DFT-LDA run on CdSn5O6, ultrathin sheet, +0.8% biaxial strain in its plane finished: computed band gap = 1.5 eV